First-principles data

compound, symmetry, functional, result
ordered AlP0.8As0.2, I-4m2, DFT-PBEsol, lowest optical-branch frequency at the BZ center (negative for an imaginary mode) 83.94 cm^-1; average high-frequency dielectric constant 8.533; mean phonon thermal conductivity κ_ph at a temperature of 300 K 40.82 W m⁻¹ K⁻¹; lattice thermal conductivity perpendicular to the c axis at 300 K 48.23 W m⁻¹ K⁻¹; average lattice thermal conductivity of the isotopically pure crystal at 300 K 40.82 W m⁻¹ K⁻¹; n_∞ (orientational average) 2.921
KPS2, P-3m1, PET-OMat-S+D3(BJ) (machine-learned potential), lowest optical-branch frequency at the BZ center (negative for an imaginary mode) -140.0 cm^-1
Ca2Co2BSi, Immm, hybrid DFT (HSE06), lowest optical-branch frequency at the BZ center (negative for an imaginary mode) 94.86 cm^-1
YSc2AlN4, Cmmm, DFT-PBEsol, lowest optical-branch frequency at the BZ center (negative for an imaginary mode) 127.4 cm^-1
PtIrAl2, Fm-3m, GAM, lowest optical-branch frequency at the BZ center (negative for an imaginary mode) 125.3 cm^-1
Cd2Si2P3Sb, C2, PET-OMat-S (machine-learned potential), lowest optical-branch frequency at the BZ center (negative for an imaginary mode) 55.68 cm^-1
CrNi2, P63/mmc, SevenNet-l3i5 (machine-learned potential), lowest optical-branch frequency at the BZ center (negative for an imaginary mode) 64.29 cm^-1
ordered GaP0.5As0.5, P3m1, MACE-MPA-0+D3(BJ) (machine-learned potential), lowest optical-branch frequency at the BZ center (negative for an imaginary mode) 41.12 cm^-1